r2SCAN meta-GGA predicts that Pr5Ru3Al2 (I213) has an imaginary part of the interband dielectric function at 3 eV of 19 and an imaginary part of the interband dielectric function at 5 eV of 6.9.
r2SCAN+rVV10 predicts that La5AsTe4 (I4/mmm) has an imaginary part of the interband dielectric function at 3 eV of 3.7 and an imaginary part of the interband dielectric function at 5 eV of 9.6.
r2SCAN meta-GGA predicts that Cr2NiRh (P4/mmm) has an imaginary part of the interband dielectric function at 3 eV of 24 and an imaginary part of the interband dielectric function at 5 eV of 6.3.
r2SCAN+rVV10 gives LaYPTe (R3m) an imaginary part of the interband dielectric function at 3 eV of 6.6 and an imaginary part of the interband dielectric function at 5 eV of 8.0.
r2SCAN meta-GGA gives LaPdAl2Ge (I4mm) an imaginary part of the interband dielectric function at 0.5 eV of 29, an imaginary part of the interband dielectric function at 0.75 eV of 34, an imaginary part of the interband dielectric function at 1 eV of 30, an imaginary part of the interband dielectric function at 1.25 eV of 27, an imaginary part of the interband dielectric function at 1.5 eV of 21 and an imaginary part of the interband dielectric function at 2 eV of 24.
r2SCAN meta-GGA gives La2Pd2Ge (Immm) an imaginary part of the interband dielectric function at 0.5 eV of 49, an imaginary part of the interband dielectric function at 0.75 eV of 30, an imaginary part of the interband dielectric function at 1 eV of 25, an imaginary part of the interband dielectric function at 1.25 eV of 24, an imaginary part of the interband dielectric function at 1.5 eV of 25 and an imaginary part of the interband dielectric function at 2 eV of 19.
r2SCAN meta-GGA gives orthorhombic CuIr<sub>2</sub>Mg<sub>3</sub> (Cmmm, no. 65) an imaginary part of the interband dielectric function at 3 eV of 11 and an imaginary part of the interband dielectric function at 5 eV of 6.1.
r2SCAN meta-GGA gives orthorhombic As<sub>2</sub>CNb<sub>4</sub> (Pbam, no. 55) an imaginary part of the interband dielectric function at 0.5 eV of 70, an imaginary part of the interband dielectric function at 0.75 eV of 45, an imaginary part of the interband dielectric function at 1 eV of 36, an imaginary part of the interband dielectric function at 1.25 eV of 32, an imaginary part of the interband dielectric function at 1.5 eV of 27 and an imaginary part of the interband dielectric function at 2 eV of 22.
r2SCAN meta-GGA predicts that LaPt2As2 (P4/nmm) has an imaginary part of the interband dielectric function at 3 eV of 12 and an imaginary part of the interband dielectric function at 5 eV of 8.6.
r2SCAN meta-GGA gives tetragonal Ag<sub>6</sub>P<sub>5</sub>Sr<sub>2</sub> (I4/mmm, no. 139) an imaginary part of the interband dielectric function at 0.5 eV of 13, an imaginary part of the interband dielectric function at 0.75 eV of 6.5, an imaginary part of the interband dielectric function at 1 eV of 8.2, an imaginary part of the interband dielectric function at 1.25 eV of 12, an imaginary part of the interband dielectric function at 1.5 eV of 11 and an imaginary part of the interband dielectric function at 2 eV of 8.3.
r2SCAN meta-GGA predicts that NiRh2Zn (P4/mmm) has an imaginary part of the interband dielectric function at 0.5 eV of 96, an imaginary part of the interband dielectric function at 0.75 eV of 86, an imaginary part of the interband dielectric function at 1 eV of 65, an imaginary part of the interband dielectric function at 1.25 eV of 47, an imaginary part of the interband dielectric function at 1.5 eV of 30 and an imaginary part of the interband dielectric function at 2 eV of 19.
r2SCAN meta-GGA predicts that hexagonal Mg<sub>5</sub>Zn<sub>3</sub> (P6<sub>3</sub>/mcm, no. 193) has an imaginary part of the interband dielectric function at 3 eV of 4.3 and an imaginary part of the interband dielectric function at 5 eV of 1.2.
r2SCAN meta-GGA predicts that Pd7P2Te (I4/mmm) has an imaginary part of the interband dielectric function at 0.5 eV of 73, an imaginary part of the interband dielectric function at 0.75 eV of 52, an imaginary part of the interband dielectric function at 1 eV of 45, an imaginary part of the interband dielectric function at 1.25 eV of 23, an imaginary part of the interband dielectric function at 1.5 eV of 15 and an imaginary part of the interband dielectric function at 2 eV of 12.
r2SCAN meta-GGA predicts that orthorhombic AuCaSn (Imm2, no. 44) has an imaginary part of the interband dielectric function at 0.5 eV of 14, an imaginary part of the interband dielectric function at 0.75 eV of 16, an imaginary part of the interband dielectric function at 1 eV of 16, an imaginary part of the interband dielectric function at 1.25 eV of 12, an imaginary part of the interband dielectric function at 1.5 eV of 17 and an imaginary part of the interband dielectric function at 2 eV of 19.
r2SCAN meta-GGA predicts that tetragonal IrPt<sub>2</sub>Rh (I-4m2, no. 119) has an imaginary part of the interband dielectric function at 0.5 eV of 238, an imaginary part of the interband dielectric function at 0.75 eV of 151, an imaginary part of the interband dielectric function at 1 eV of 73, an imaginary part of the interband dielectric function at 1.25 eV of 50, an imaginary part of the interband dielectric function at 1.5 eV of 41 and an imaginary part of the interband dielectric function at 2 eV of 29.
r2SCAN meta-GGA gives trigonal AgGa<sub>3</sub>Sc<sub>2</sub> (P3m1, no. 156) an imaginary part of the interband dielectric function at 3 eV of 17 and an imaginary part of the interband dielectric function at 5 eV of 9.5.